First-principles data

Crystal & Symmetry & System & Theory & Remark & Energy of formation [eV/atom] & measured \\
\hline
La3YTa2Nb2O16 & C2 & - & DFT-PBEsol & - & -3.27 & - \\
Mg2PCl & P3m1 & - & SevenNet-l3i5 (machine-learned potential) & - & -1.08 & - \\
CuPt-ordered InAs$_{0.5}$Sb$_{0.5}$ & R3m & - & DFT-PBEsol & - & -0.11 & - \\
Mg2CdZnO4 & Pm & - & WC & doubtful: it includes the strain energy of another functional's geometry & -1.93 & - \\
ordered Na$_{0.75}$Li$_{0.25}$H & Pm$\bar{3}$m & - & vdW-DF-cx & - & -0.31 & - \\
ordered Sn$_{0.75}$Si$_{0.25}$O$_{2}$ & C2/m & - & r2SCAN+D3(BJ) & - & -2.10 & - \\
Ca4Bi2O & I4/mmm & - & DFT-PBEsol & - & -1.57 & - \\
rock-salt niobium monocarbide & - & - & PW91 & doubtful: it includes the strain energy of another functional's geometry & -0.63 & formation enthalpy -138 kJ/mol (298 K) \\
CoNiSi$_{2}$ & P2$_{1}$ & - & r2SCAN+rVV10 & doubtful: it includes the strain energy of another functional's geometry & -0.47 & - \\
AlIn$_{2}$Ga$_{3}$Sb$_{6}$ & P31m & - & optB88-vdW & doubtful: it includes the strain energy of another functional's geometry & -0.11 & - \\
Sc$_{2}$Ge$_{2}$Se$_{5}$ & P$\bar{3}$m1 & - & rVV10 & - & -1.01 & - \\
TiTaRu$_{2}$ & Fm$\bar{3}$m & - & DFT-PBE & - & -0.54 & - \\
W$_{2}$MoSi$_{6}$ & C222 & - & DFT-PBE & - & -0.34 & - \\
Rb$_{3}$B$_{2}$Ta$_{3}$O$_{12}$ & P$\bar{6}$2m & - & DFT (LDA) & doubtful: it includes the strain energy of another functional's geometry & -2.98 & - \\
In$_{4}$N$_{3}$Br$_{3}$ & Cm & - & MACE-MPA-0 (machine-learned potential) & - & -0.09 & - \\
Sn3S2Se4 & C2/m & sheet, 1 layer & PBE+D3(BJ) & - & -0.33 & - \\